First-principles data

hybrid DFT (HSE06) gives Sr2Cu2SbAs (P-6m2) a computed band gap of 0.3 eV.

DFT (r2SCAN) gives Mg₂Hf₃Zr₂ (Cmmm) a states at Fermi level with spin-orbit coupling of 0.83 per eV per atom and a cohesive energy with spin-orbit coupling of 4.61 eV/atom.